{"compound": "ordered Sc2Mg0.5Zn0.5S4", "space_group": "#216", "system": "neutral zinc-on-scandium antisite defect (ZnSc), 28-atom cell", "method": "PBEsol", "calculated largest spacing between adjacent energy levels near the Fermi level [eV]": 1.012, "calculated highest occupied to lowest unoccupied eigenvalue gap [eV]": 0.000}
{"compound": "Pb4SSe3", "space_group": "P4/mmm", "method": "PBEsol", "V/N [A^3/atom]": 27.8}
{"compound": "InGaMgO4", "space_group": "R3m", "system": "neutral Mg vacancy, 28-atom cell", "method": "r2SCAN", "mean outward relaxation of the nearest neighbours around the defect [Å]": 0.151, "greatest distance moved by any host atom [Å]": 0.182}
{"compound": "Cs2PdC2", "space_group": "#164", "system": "(11-20) surface plane, 8.6 Å film", "method": "PBE", "calculated Eg [eV]": 0.78}
{"compound": "Al2NP", "space_group": "#156", "system": "neutral phosphorus-site vacancy (VP), under -2% of biaxial strain in the (0001) plane (on the ordered crystal's own axes), 36-atom cell", "method": "PBEsol", "total spin moment per cell [Bohr magnetons]": 1.058, "largest atomic spin magnetic moment [Bohr magnetons]": 0.110}
{"compound": "LiCaGaAs2", "space_group": "#156", "system": "(11-20) surface plane, 6.2 Å film", "method": "PET-MAD-S 1.6 (machine-learned potential)", "specific surface energy [J/m2]": 0.71}
{"compound": "WMoS3Se", "system": "sheet", "method": "PBE", "unit-cell parameter a [Å]": 3.221, "unit-cell edge length b [Å]": 5.570, "mean NN distance [Å]": 2.433, "vertical distance between the top and bottom atoms [Å]": 3.289, "average distance from Mo to its 6 nearest neighbors [Å]": 2.441}
{"compound": "TiO2", "space_group": "#62", "system": "(010) surface plane, 3.7 Å film", "observed": "TiO2 (rutile, P42/mnm): mean surface energy = 2.2 J/m² (anhydrous surface)", "method": "LDA", "specific surface energy [J/m2]": 0.51}